Ba₂PbTe₃ in P3̄m1, no. 164 (under biaxial strain of +1% in the (0001) plane) was studied in HSE, where its computed min. direct gap equals 2.224 eV, its reciprocal of the direction-averaged inverse hole effective mass equals 0.589 m_e, its energy difference ΔE with respect to the unstrained lattice equals 1.097 meV/atom and its mean in-plane normal stress in the tension-positive convention equals 0.461 GPa.
Co₃PtNi₄ in Cm, no. 8 was studied in PBEsol+DMFT, where its largest long-lived d-shell local moment in the paramagnetic state equals 1.175 μ_B, its largest instantaneous d-shell magnetic moment equals 1.736 μ_B and its quasiparticle mass enhancement equals 2.528.